First-principles data

formula	functional	log10 gate leakage (A/cm^2)
threefold F in HfO2, 4 nm on 1 nm of SiO2 with a dipole of +0.2 V	HSE06 trap levels in a multiphonon trap-assisted tunnelling and Tsu-Esaki device model	-4.29